Calculated properties

gas-phase reaction SiH3Br → SiH2 + HBr
functional: optB88-vdW//ωB97M-V
remark: the same calculation in ωB97M-V missed its lab check on main-group barriers; the saddle lies below the separated products
activation enthalpy at 298 K (one step): 264.8 kJ/mol

gas-phase reaction TiH(OMe)3 → Ti(OMe)2 + MeOH
functional: ωB97M-V//PBE0-D3(BJ)
remark: not checked against measurements; the saddle lies below the separated products; the program warned about an electronic state; the products need a change of spin
enthalpy of activation at 298 K (one step): 230.3 kJ/mol
Gibbs free energy of activation at 298 K and 1 bar (one step): 225 kJ/mol
Gibbs free energy of activation at 500 K and 1 bar (one step): 221 kJ/mol
Gibbs free energy of activation at 700 K and 1 bar (one step): 218 kJ/mol

gas-phase reaction Ti(N(CH3)2)4 + Si(NH2)4 → Ti(NHSi(NH2)3)(N(CH3)2)3 + HN(CH3)2, second reactant: a molecular model of an amino group; surface modeled: silicon nitride
functional: PW6B95-D3(BJ)//ωB97X-D3(BJ)
remark: not checked against measurements; another of the model's groups binds in the highest saddle, which may lie too low
H(TS) − H(separated reactants) at 298 K on the singlet (S = 0) surface: 22.8 kJ/mol

the gas-phase reaction Bi(NMe2)3 → BiH(NMe2)2 + MeN=CH2
functional: PBE0-D3(BJ)
remark: not checked against measurements
enthalpy of activation at 298 K (one step): 189.1 kJ/mol
one-step activation entropy at 298 K and 1 bar: 3 J/(mol K)

gas-phase abstraction Ni(EtCp)2 + H → Ni(cyclo[C(CHCH3)CHCHCHCH])(EtCp) + H2
functional: PW6B95-D3(BJ)//ωB97X-D3(BJ)
remark: the same calculation in ωB97M-V missed its lab check on activation energies
Δ‡H at 298 K (doublet PES, referenced to separated reactants): 55.4 kJ/mol

the gas-phase ligand exchange CuCl + SiH2I2 → CuI + SiH2ClI
functional: ωB97M-V//ωB97X-D3(BJ)
remark: not checked against measurements
H(TS) − H(separated reactants) at 298 K on the singlet (S = 0) surface: -31.2 kJ/mol

gas-phase reaction NiCp2 + NH3 → NiCp(NH2) + CpH
functional: PBE0-D3(BJ)
remark: not checked against measurements; the barrier from the reactants' complex may be much higher
ΔH^‡ at 298 K for one step, referenced to isolated reactants: 124.5 kJ/mol
entropy change from separated reactants to the transition state of one step (298 K, 1 bar): -125 J/(mol K)

gas-phase reaction TiH(OtBu)3 → Ti(OtBu)2 + tBuOH
functional: PBE0-D3(BJ)
remark: not checked against measurements; the saddle lies below the separated products; the products need a change of spin
enthalpy of activation at 298 K (one step): 238.0 kJ/mol
one-step activation entropy at 298 K and 1 bar: 22 J/(mol K)

gas-phase reaction HfCpCl3 + Si(OH)(NH2)3 → Hf(OSi(NH2)3)CpCl2 + HCl, second reactant: a molecular model of a silanol on nitride; surface modeled: silicon nitride
functional: ωB97M-V//ωB97X-D3(BJ)
remark: not checked against measurements; the saddle lies below the separated products; another of the model's groups binds in the highest saddle, which may lie too low
H(TS) − H(separated reactants) at 298 K on the singlet (S = 0) surface: -34.3 kJ/mol

gas-phase reaction Al(NMe2)3 + H2O → Al(NMe2)2(OH) + HNMe2
functional: r²SCAN-D4//PBE0-D3(BJ)
remark: not checked against measurements; the saddle lies below the separated products; the reactants first form a complex; the barrier from the reactants' complex may be much higher
ΔH^‡ at 298 K for one step, referenced to isolated reactants: -59.4 kJ/mol

gas-phase reaction NiCl2 + NH3 → NiCl(NH2) + HCl
functional: ωB97M(2)//PBE0-D3(BJ)
remark: not checked against measurements; the saddle lies below the separated products; the barrier from the reactants' complex may be much higher
ΔH^‡ at 298 K for one step, referenced to isolated reactants: 68.6 kJ/mol

addition reaction MoO₂I₂ + H₂O → MoO(OH)₂I₂ in the gas phase
functional: r²SCAN-D4//ωB97X-D3(BJ)
remark: not checked against measurements
H(TS) − H(separated reactants) at 298 K on the singlet (S = 0) surface: 57.2 kJ/mol

gas-phase reaction AlH2(tBu) → AlH3 + Me2C=CH2
functional: r²SCAN-D4//PBE0-D3(BJ)
remark: the same calculation in ωB97M-V missed its lab check
enthalpy of activation at 298 K (one step): 95.0 kJ/mol

the gas-phase reaction Al(CH3CH2CH2CH2)(CH3)2 → Al(C2H5)(CH3)2 + C2H4
functional: ωB97M(2)//PBE0-D3(BJ)
remark: the same calculation in ωB97M-V missed its lab check on main-group barriers
activation enthalpy at 298 K (one step): 169.4 kJ/mol

gas-phase reaction In(OtBu) → In(OH) + Me2C=CH2
functional: ωB97M(2)//PBE0-D3(BJ)
remark: not checked against measurements
enthalpy of activation at 298 K (one step): 258.4 kJ/mol

gas-phase reaction InCl2(NHiPr) → InCl2(NH2) + propene
functional: r²SCAN-D4//PBE0-D3(BJ)
remark: not checked against measurements
enthalpy of activation at 298 K (one step): 231.9 kJ/mol